body-centered cubic tantalum, (001) face, 14.8 Å thick layer by DFT (PBEsol) -> surface energy σ 2.77 J m-2 [measured: Ta (bcc, Im-3m): mean surface energy = 2.9 J/m² (best value, extrapolated to 0 K)]